DFT results

Task: estimate the r²SCAN+rVV10 result for Ba2Zn2Sb3 [I4/mmm, no. 139].
Answer: ΔH_f -0.73 eV per atom

Task: estimate the r²SCAN+rVV10 result for LuBeAlC2 [P3m1, no. 156].
Answer: ΔH_f -0.52 eV per atom